According to r2SCAN meta-GGA, ZrPtZn$_3$ (P2$_1$/m) has a plasma frequency of 4.01 eV, a rms Fermi velocity of 4.62 ×10⁵ m/s, a resistivity times mean free path of 14.7 ×10⁻¹⁶ Ω m², a lowest plasma frequency of 3.39 eV, a highest plasma frequency of 4.85 eV and a resistivity times mean free path along best axis of 10.2 ×10⁻¹⁶ Ω m².
At the r2SCAN meta-GGA level, ScMg$_4$Rh$_5$ (P4/mmm) shows a plasma frequency of 6.07 eV, a rms Fermi velocity of 7.11 ×10⁵ m/s, a resistivity times mean free path of 9.86 ×10⁻¹⁶ Ω m², a lowest plasma frequency of 5.29 eV, a highest plasma frequency of 6.43 eV and a resistivity times mean free path along best axis of 8.58 ×10⁻¹⁶ Ω m².
According to r2SCAN+U, BaSr$_2$Cu$_3$O$_6$ (P4/mmm) has a plasma frequency of 1.84 eV, a rms Fermi velocity of 2.07 ×10⁵ m/s, a resistivity times mean free path of 40.6 ×10⁻¹⁶ Ω m², a lowest plasma frequency of 0.20 eV, a highest plasma frequency of 2.24 eV and a resistivity times mean free path along best axis of 27.3 ×10⁻¹⁶ Ω m².
At the r2SCAN meta-GGA level, NiAlSi (R-3m) shows a plasma frequency of 6.55 eV, a rms Fermi velocity of 8.82 ×10⁵ m/s, a resistivity times mean free path of 10.5 ×10⁻¹⁶ Ω m², a lowest plasma frequency of 5.95 eV, a highest plasma frequency of 6.83 eV and a resistivity times mean free path along best axis of 9.72 ×10⁻¹⁶ Ω m².
At the r2SCAN meta-GGA level, CaCo$_4$B$_4$ (P4$_2$/n) shows a plasma frequency of 2.05 eV, a rms Fermi velocity of 2.40 ×10⁵ m/s, a resistivity times mean free path of 30.1 ×10⁻¹⁶ Ω m², a lowest plasma frequency of 1.16 eV, a highest plasma frequency of 3.14 eV and a resistivity times mean free path along best axis of 13.2 ×10⁻¹⁶ Ω m².
At the r2SCAN meta-GGA level, Ti2Rh3 (I4/mmm) shows a plasma frequency of 3.79 eV, a rms Fermi velocity of 3.21 ×10⁵ m/s, a resistivity times mean free path of 12.4 ×10⁻¹⁶ Ω m², a lowest plasma frequency of 3.76 eV, a highest plasma frequency of 3.80 eV and a resistivity times mean free path along best axis of 12.1 ×10⁻¹⁶ Ω m².
At the r2SCAN meta-GGA level, TaMo2 (I4/mmm) shows a plasma frequency of 6.88 eV, a rms Fermi velocity of 8.90 ×10⁵ m/s, a resistivity times mean free path of 9.57 ×10⁻¹⁶ Ω m², a lowest plasma frequency of 6.31 eV, a highest plasma frequency of 7.15 eV and a resistivity times mean free path along best axis of 8.86 ×10⁻¹⁶ Ω m².
At the r2SCAN meta-GGA level, CaCu$_2$In$_3$ (Cmcm) shows a plasma frequency of 2.91 eV, a rms Fermi velocity of 5.71 ×10⁵ m/s, a resistivity times mean free path of 35.5 ×10⁻¹⁶ Ω m², a lowest plasma frequency of 2.40 eV, a highest plasma frequency of 3.25 eV and a resistivity times mean free path along best axis of 31.5 ×10⁻¹⁶ Ω m².
At the r2SCAN+U level, NiSbO$_2$ (R$\bar{3}$m) shows a plasma frequency of 4.08 eV, a rms Fermi velocity of 6.44 ×10⁵ m/s, a resistivity times mean free path of 21.3 ×10⁻¹⁶ Ω m², a lowest plasma frequency of 2.19 eV, a highest plasma frequency of 4.75 eV and a resistivity times mean free path along best axis of 16.2 ×10⁻¹⁶ Ω m².
According to r2SCAN meta-GGA, MoMn3Pt12 (P4/mmm) has a plasma frequency of 3.81 eV, a rms Fermi velocity of 3.38 ×10⁵ m/s, a resistivity times mean free path of 12.9 ×10⁻¹⁶ Ω m², a lowest plasma frequency of 2.89 eV, a highest plasma frequency of 4.19 eV and a resistivity times mean free path along best axis of 10.9 ×10⁻¹⁶ Ω m².
At the r2SCAN meta-GGA level, Y$_4$C$_2$TeSe (P$\bar{6}$m2) shows a plasma frequency of 1.30 eV, a rms Fermi velocity of 3.63 ×10⁵ m/s, a resistivity times mean free path of 113 ×10⁻¹⁶ Ω m², a lowest plasma frequency of 0.69 eV, a highest plasma frequency of 1.51 eV and a resistivity times mean free path along best axis of 86.9 ×10⁻¹⁶ Ω m².
According to r2SCAN meta-GGA, Mg$_3$HfCo$_8$ (R3m) has a plasma frequency of 3.92 eV, a rms Fermi velocity of 3.01 ×10⁵ m/s, a resistivity times mean free path of 12.4 ×10⁻¹⁶ Ω m², a lowest plasma frequency of 3.64 eV, a highest plasma frequency of 4.05 eV and a resistivity times mean free path along best axis of 11.4 ×10⁻¹⁶ Ω m².
At the r2SCAN meta-GGA level, Ca$_3$Co$_8$B$_6$ (Fmmm) shows a plasma frequency of 2.70 eV, a rms Fermi velocity of 2.89 ×10⁵ m/s, a resistivity times mean free path of 20.6 ×10⁻¹⁶ Ω m², a lowest plasma frequency of 2.52 eV, a highest plasma frequency of 2.93 eV and a resistivity times mean free path along best axis of 18.0 ×10⁻¹⁶ Ω m².
According to r2SCAN meta-GGA, NbZnGa (Amm2) has a plasma frequency of 2.72 eV, a rms Fermi velocity of 4.30 ×10⁵ m/s, a resistivity times mean free path of 30.0 ×10⁻¹⁶ Ω m², a lowest plasma frequency of 2.44 eV, a highest plasma frequency of 3.21 eV and a resistivity times mean free path along best axis of 23.5 ×10⁻¹⁶ Ω m².
According to r2SCAN meta-GGA, CaLa$_6$Mg (C2/m) has a plasma frequency of 1.89 eV, a rms Fermi velocity of 1.97 ×10⁵ m/s, a resistivity times mean free path of 29.3 ×10⁻¹⁶ Ω m², a lowest plasma frequency of 1.79 eV, a highest plasma frequency of 1.98 eV and a resistivity times mean free path along best axis of 27.5 ×10⁻¹⁶ Ω m².
According to r2SCAN meta-GGA, Mg2NiSn2 (C2/m) has a plasma frequency of 4.72 eV, a rms Fermi velocity of 6.89 ×10⁵ m/s, a resistivity times mean free path of 16.4 ×10⁻¹⁶ Ω m², a lowest plasma frequency of 3.50 eV, a highest plasma frequency of 5.42 eV and a resistivity times mean free path along best axis of 13.0 ×10⁻¹⁶ Ω m².